First-principles data

HISS predicts that a (001) film of SrPtIn (about 14 Å thick (on the ordered crystal's own axes), with Au for the outermost Pt) has an electronic DOS in a window of about ±0.2 eV centered on the Fermi energy of 0.466 states/eV per atom.
GGA-PBEsol predicts that the (110) surface of Zr2NbPd (space group P4/mmm) (9.5 Å film) has a γ_surf of 1.98 J/m2.
WC gives a (1 0 0) slab of barium gallium germanide BaGa2Ge2 (space group #139) (13.4 Å thick film) a calculated energy gap of 0.00 eV.
GGA-PBEsol predicts that a (0 1 0) slab of zirconium iron silicide Zr2FeSi2 (space group #12) (3.9 Å thick film) has an electron work function of 4.23 eV.